Formula & System & Functional & Remark & Nuclear quadrupole interaction constant C_Q(¹¹⁵In) [MHz] & EFG asymmetry parameter η \\
\hline
InGaZnO₄ quenched into the amorphous state at 270 K ps⁻¹ & In atom (bonded to 5 O; 3.59 Å from the defect) at an O vacancy holding one H (charge -1; as H on metal; the missing O was bonded to 2 In, 1 Ga and 1 Zn; nearest metals Ga at 1.8 Å, Zn at 1.9 Å, In at 2.3 Å, In at 3.5 Å and In at 3.6 Å) & r2SCAN meta-GGA & such values missed their lab check, which had only other elements; a learned potential made the glass; metals trap two of the electrons, and in HSE06 such forms are almost never as stable as charge +1; includes a lasting rearrangement of the glass & -139 & 0.58 \\